Simulation summary

According to r2SCAN on HSE06 geometries, S on O's site next to interstitial H in monoclinic HfO2 (P21/c) (charge 0, spin 1/2, on the O site with 3 Hf at a mean 2.08 Å, about C1 symmetry, nucleus: O with 3 Hf at 2.05 to 2.13 Å and 1 H at 2.20 Å, 2.2 Å from the atom with the most spin) (remark: this charge is never the stable one) has an e²qQ/h for ¹⁷O of 0.94 MHz and a ∫(ρ↑ − ρ↓) dV over the atom's Voronoi cell of 0.042 electrons. According to r2SCAN on HSE06 geometries, a Si dopant on a Zr site next to a Ge dopant on a Zr site (SiZr–GeZr) in monoclinic ZrO2 (P2_1/c, #14) (charge +1, spin 1/2, about C1 symmetry, nucleus: O with 1 Si at 1.67 Å and 2 Zr at 2.44 to 2.61 Å, 2.14 Å from the atom with the most spin) has an e²qQ/h for ¹⁷O of 6.26 MHz and a ∫(ρ↑ − ρ↓) dV over the atom's Voronoi cell of 0.385 electrons. According to r2SCAN on HSE06 geometries, a S dopant on an O site next to a Cu dopant on a Zn site (SO–CuZn) in ZnO (zinc oxide) (charge +2, spin 1/2, about C1 symmetry, nucleus: O with 1 Cu at 1.82 Å and 3 Zn at 1.97 to 2.03 Å, 1.82 Å from the atom with the most spin, mean of 2 alike) has an e²qQ/h for ¹⁷O of -1.39 MHz and a ∫(ρ↑ − ρ↓) dV over the atom's Voronoi cell of 0.091 electrons. At the r2SCAN on HSE06 geometries level, a N dopant on an O site next to a Mg dopant on an Al site (NO–MgAl) in alpha-Al2O3 (charge +3, spin 1/2, about C1 symmetry, nucleus: O with 3 Al at 1.83 to 1.90 Å and 1 Mg at 1.89 Å, 2.68 Å from the atom with the most spin) shows an e²qQ/h for ¹⁷O of -2.20 MHz and a ∫(ρ↑ − ρ↓) dV over the atom's Voronoi cell of 0.012 electrons. At the r2SCAN on HSE06 geometries level, a Fe dopant on a Ge site (FeGe) in rutile GeO2 (P4_2/mnm, #136) (charge -1, spin 5/2, about D2h symmetry, nucleus: O with 2 Ge at 1.83 Å and 1 Fe at 1.99 Å, 1.99 Å from the atom with the most spin, mean of 2 alike) shows an e²qQ/h for ¹⁷O of 6.67 MHz and a ∫(ρ↑ − ρ↓) dV over the atom's Voronoi cell of 0.092 electrons. At the r2SCAN on HSE06 geometries level, Al on Mg's site next to a vacancy of Mg in MgO (Fm-3m) (charge 0, spin 1/2, about Cs symmetry, nucleus: O with 5 Mg at 2.00 to 2.07 Å, 3.05 Å from the atom with the most spin, mean of 2 alike) (remark: HSE06, which gave the structure, may spread the hole too far; its structure isn't quite that of the measured centre) shows an e²qQ/h for ¹⁷O of 0.89 MHz and a ∫(ρ↑ − ρ↓) dV over the atom's Voronoi cell of 0.064 electrons. At the PBEsol on HSE06 geometries level, a Ta dopant on a Hf site next to a La dopant on a Zr site (TaHf–LaZr) in ordered Hf0.5Zr0.5O2 (Pc, #7) (polar orthorhombic phase, Hf and Zr in alternate (001) planes, charge -1, spin 1/2, about C1 symmetry, nucleus: O with 1 Hf at 2.07 Å, 2 Zr at 2.19 to 2.20 Å and 1 Ta at 2.30 Å, 2.3 Å from the atom with the most spin) (remark: the sign means little, as η is near 1) shows an e²qQ/h for ¹⁷O of 1.01 MHz. According to DD-PBE0 on HSE06 geometries, Y on Hf's site next to Y on Hf's site in HfSiO4 (I41/amd) (charge 0, spin 1, about C2h symmetry, nucleus: O with 1 Si at 1.61 Å, 1 Y at 2.20 Å and 1 Hf at 2.23 Å, 2.91 Å from the atom with the most spin, mean of 4 alike) (remark: the sign means little, as η is near 1) has an e²qQ/h for ¹⁷O of 2.39 MHz.